{"formula": "α-cristobalite SiO2(101) at a hydroxyl coverage of 4.9 nm⁻² (one OH per silanol Si)", "case": "reaction O-Zr(NEtMe)3* + H2 → O-ZrH(NEtMe)2* + HNEtMe (co-reactant's ligand exchange; following O-H* + Zr(NEtMe)4 → O-Zr(NEtMe)3* + HNEtMe; the grafted Zr is bonded to one O and one OH of the surface), 1.63 nm² supercell", "xc": "rev-vdW-DF2//r2SCAN+rVV10", "remark": "not checked against measurements", "adsorption energy E_ads of the reactant (negative = exothermic) [eV]": -0.10, "reaction energy with reactants and products at infinite separation [eV]": 1.33, "reaction energy from separated reactants to separated products at the most favorable site found [eV]": 0.94, "E(adsorbed products before desorption) − E(separated reactants) [eV]": 0.36, "energy required to desorb the gaseous product [eV]": 0.97}